Calculated properties

alpha-cristobalite SiO₂ (101) surface bearing 4.9 F per square nanometre, ligand transfer F* + WCl6 → Cl* + WFCl5, which hands Cl to a top Si atom (originally bonded to 3 O and 1 F), 1.63 nm² surface cell by RPBE//r2SCAN+rVV10 (remark: not checked against measurements) → adsorption energy before reaction (negative if bound) 0.32 eV, ΔE (separated reactants → separated products) 0.27 eV, final-state energy before desorption, relative to the separated reactants 0.58 eV, reaction energy of the product desorption step -0.32 eV
the reaction SiH2I2* → SiHI2* + H* on Si-terminated CoSi2(111) precovered with 9.0 Cl per nm², 1.12 nm² cell by rev-vdW-DF2 (remark: this method missed its lab check on clean surfaces' barriers; the surface itself rearranges; the layer rearranges into a higher form than its reference, and a lower one may exist; may include a further rebuilding of the surface) → barrier height from the adsorbed reactant to the transition state 2.11 eV, E_a of the reverse step, with the products adsorbed apart as the reference 1.00 eV, saddle-point energy with respect to the gaseous reactant 1.73 eV
free-standing ZrO₂ slab (parent phase: monoclinic P21/c, orientation: (-101), cation layers: 8), double-sided H₂O adsorption, 5 per side per 35 Å² cell by r2SCAN+rVV10 (remark: not checked against measurements) → cation interlayer relaxation Δd_1,2 vs. bulk (counted from the surface inward, top and bottom averaged) -4.7 %, cation interlayer relaxation Δd_2,3 vs. bulk (counted from the surface inward, top and bottom averaged) 2.6 %, cation interlayer relaxation Δd_3,4 vs. bulk (counted from the surface inward, top and bottom averaged) 0.4 %, cation interlayer relaxation Δd_4,5 vs. bulk (counted from the surface inward, top and bottom averaged) -0.1 %
first transition state in the aqueous cleavage of the Si-N bond of Si(OSi(OH)3)(OH)2-NHSiH3 (a cluster model of nitride with silica on it) by F⁻ with NH4⁺, 3 further explicit waters, etchant at 1 mol/L, its parts already together, associative path; at this point: Si-F forms by B3LYP-D4/C-PCM → Si–N(leaving group) distance 1.706 Å, magnitude of the imaginary frequency ν‡ 146 cm⁻¹, forming Si–F bond distance 2.265 Å, attack angle relative to the bond to the leaving group 78 °
β-ZrF₄(100) plus one ZrF₄ formula unit, reaction Zr* + F* + HBr(g) → ZrBr* + HF(g) at the added Zr atom (originally bonded to 6 F), 1.54 nm² surface cell by ωB97M-V//r2SCAN+rVV10 (remark: not checked against measurements) → ligand uptake energy (negative = exothermic) 0.30 eV
wurtzite GaN (space group P63mc), Mn on Ga's site next to Sn on Ga's site, charge +1, spin 2, about C1 symmetry, nucleus: Sn with 4 N at 2.02 to 2.05 Å, part of the defect, 3.27 Å from the atom with the most spin by HSE06 (remark: the isotropic part lacks core polarization) → principal ¹¹⁹Sn hyperfine coupling constant of smallest magnitude -30.6 MHz, ¹¹⁹Sn hyperfine A-tensor eigenvalue with the second-largest absolute value -31.9 MHz, tin-119 hyperfine tensor eigenvalue with the largest absolute value -36.3 MHz
bimolecular gas-phase exchange BHCl₂ + AlH₃ → BH₂Cl + AlH₂Cl by ωB97X-D3(BJ) → reaction entropy ΔS_r (298 K, 1 bar) 12.0 J/(mol K), zero-point energy correction to the reaction enthalpy 5.9 kJ mol⁻¹
AlN(0001) surface with three F atoms per four surface Al atoms, surface Al atom (bonded to F and 3 N; 1.7 Å below the adsorbate-free surface's top heavy atom; one of 2 alike) beside intact adsorbed SiCl4, adsorption density 1.00 nm⁻² by HSE06 ΔSCF on r2SCAN+rVV10 geometries (remark: its lab check passed, but had no case like this; the slab has an unscreened polarization field; the slab's own field lowers the top's lines by roughly 0.55 eV against the substrate's; at best metastable, as a reacted form is lower; a bond of the surface opens) → Al 2p3/2 CLS relative to the substrate component -0.48 eV
molybdenum (space group Im-3m), substitutional Cu-Cl pair (both on Mo sites), supercell, N_sites = 108 by r²SCAN → Cu–Cl distance in the lowest-energy configuration found 2.87 Å
corundum (alumina), Na_Al, spin state with total moment 3 μB for defect charge +1 and 2 μB for defect charge 0 by HSE06 (remark: the spin is unsure; the carrier changes its orbital on the way; from an extrapolated curve; such barriers missed their lab check, and real ones can be far lower) → classical hole capture barrier at charge 0 from the configuration coordinate diagram 0.05 eV, Marcus barrier for hole capture in charge state 0 0.04 eV
gaseous YH2(OH), name: dihydrido(hydroxo)yttrium by G0W0@ωB97X-D3(BJ)//ωB97X-D3(BJ) (remark: not checked against measurements) → vertical ionization energy from occupied level 1 (counted from the HOMO, degenerate levels as one) 9.1 eV, vertical ionization energy from occupied level 2 (counted from the HOMO, degenerate levels as one) 9.9 eV, vertical ionization energy from occupied level 3 (counted from the HOMO, degenerate levels as one) 12.0 eV, vertical ionization energy from occupied level 4 (counted from the HOMO, degenerate levels as one) 16.4 eV, vertical ionization energy from occupied level 5 (counted from the HOMO, degenerate levels as one) 29.5 eV, vertical ionization energy from occupied level 6 (counted from the HOMO, degenerate levels as one) 32.8 eV
initial complex of NbH₂Cl₃ with BH₃ on the gas-phase ligand-exchange pathway to NbH₃Cl₂ + BH₂Cl, multiplicity: singlet by ωB97X-D3(BJ) → Mayer bond order for the additional inter-reactant H-B bond 0.61, sum of Hirshfeld charges on the atoms of the first reactant 0.11 e